Calculated properties

InGaZnO4 (IGZO), O primary knock-on atom (PKA), layered, Ga/Zn-ordered structure, axes b < a < c, bonded to 3 In and 1 Zn, 182-atom cell at 0 K, kicked along [-0.12 -1 0.98], 48° from pointing at a bonded neighbour, on a line that passes 0.6 Å from the Ga atom 4.5 Å ahead by r2SCAN molecular dynamics (remark: this method missed its lab check in oxides; may be off, as a trajectory didn't conserve energy well; from the kinematics of one head-on collision with a free atom) => minimum Xe ion energy to give the threshold recoil (for any lasting damage) 38.7 eV, minimum electron energy to give the threshold recoil (for any lasting damage) 99.7 keV